First-principles data

interstitial O near the interface of SiO2 on the polar faces of 4H-SiC, 2.2 Å into the 4H-SiC from interface 2, the C face, (000-1), of 4H-SiC against SiO2, bonded to 3 Si at charge +2, bonded to 1 C + 2 Si at charge -2
functional: hybrid DFT (HSE06)
remark: one site in one model; includes a wider rearrangement of the stack; involves a charge that breaks a bond of the interface's own; the defect moves or rebonds away from this site; its depth differs with its charge; this method missed its lab check
Fermi level above the amorphous SiO2 VBM at which charge states +1 and 0 have equal formation energy: 4.05 eV
(+1/0) charge transition level below the CBM of amorphous SiO2: 3.42 eV

interstitial hydrogen near the interfaces of SiO2 with the two polar faces of Al0.25Ga0.75N, 3.4 Å into the Al0.25Ga0.75N from interface 1, the metal face, (0001), of Al0.25Ga0.75N against SiO2, bonded to 1 N at charge +1, bonded to 2 Al + 1 Ga at charge -1
functional: hybrid DFT (HSE06)
remark: one site in one model; a metastable level; the H stays a proton, with its electrons on the stack's own atoms; its depth differs with its charge; this method missed its lab check
Fermi level above the amorphous SiO2 VBM at which charge states 0 and -1 have equal formation energy: 3.02 eV
(0/-1) charge transition level below the CBM of amorphous SiO2: 4.45 eV

N on O's site near the interface of amorphous HfO2 on amorphous SiO2, 1.3 Å into the amorphous HfO2 from interface 1, at a site bonded to 3 Hf
functional: hybrid DFT (HSE06)
remark: one site in one model; a metastable level; includes a wider rearrangement of the stack; not converged with the cell's size; this method missed its lab check
Fermi level above the amorphous SiO2 VBM at which charge states +1 and 0 have equal formation energy: 2.88 eV
(+1/0) charge transition level below the CBM of amorphous SiO2: 4.59 eV

a Si vacancy near the interface of SiO2 on relaxed Si0.75Ge0.25(001), 1.2 Å into the Si0.75Ge0.25 from interface 1, at a site bonded to 1 Ge + 1 O + 2 Si
functional: hybrid DFT (HSE06)
remark: one site in one model; includes a wider rearrangement of the stack; its rebonding leaves an atom further out short of a bond; not converged with the cell's size; this method missed its lab check
Fermi level above the amorphous SiO2 VBM at which charge states -1 and -2 have equal formation energy: 5.13 eV
(-1/-2) charge transition level below the CBM of amorphous SiO2: 2.34 eV